Calculated properties

With DFT-LDA, we obtain for TaPt₂S₂Se₄ [No. 8] an electronic DOS in a window of about ±0.4 eV centered on the Fermi energy of 0.382 states/eV per atom.
With DFT (r2SCAN), we obtain for hexagonal WN [No. 187] an electronic DOS in a window of about ±0.4 eV centered on the Fermi energy of 0.519 states/eV per atom.
Calculations on CaCu2Sb2O4Se2 [P-1] with HSE06+D3(BJ) yield an electronic DOS in a window of about ±0.4 eV centered on the Fermi energy of 0.250 states/eV per atom.
With DFT (r2SCAN), we obtain for Hf₂Co₇NiGa₆ [No. 42] an electronic DOS in a window of about ±0.4 eV centered on the Fermi energy of 0.630 states/eV per atom and a mixing energy relative to HfCo₄Ga₃ and HfNi₄Ga₃ in the P4/mmm structure of 6.789 meV per atom.
With DFT (PBEsol), we obtain for a Cu substitutional on Ta (Cu(Ta)) in γ′-TaCo₃ (substituted fraction x = 1/8) an electronic DOS in a window of about ±0.4 eV centered on the Fermi energy of 1.152 states/eV per atom, a degree of spin polarisation around E_F of -35.64 %, a total spin magnetic moment of the cell of 15.45 Bohr magnetons and a max. atomic spin moment m_s of 0.911 Bohr magnetons.
Calculations on a neutral Pd vacancy defect (v(Pd)) (next to 2 Mg, 4 Mn and 6 Pd) in MgMn₂Pd₅ [No. 139] (supercell size: 32 atoms) with r²SCAN+rVV10 yield an electronic DOS in a window of about ±0.4 eV centered on the Fermi energy of 0.320 states/eV per atom, a total spin magnetic moment of the cell of 0.068 Bohr magnetons and a max. atomic spin moment m_s of 4.238 Bohr magnetons.
Calculations on Hf₂VTe₆ [No. 2] with r²SCAN+rVV10 yield an electronic DOS in a window of about ±0.4 eV centered on the Fermi energy of 0.670 states/eV per atom, a degree of spin polarisation around E_F of 4.96 % and a max. atomic spin moment m_s of 0.062 Bohr magnetons.
With DFT-LDA, we obtain for ZrFeNi₂Pd₂ [No. 44] an electronic DOS in a window of about ±0.4 eV centered on the Fermi energy of 1.133 states/eV per atom, a degree of spin polarisation around E_F of -58.40 % and a max. atomic spin moment m_s of 2.990 Bohr magnetons.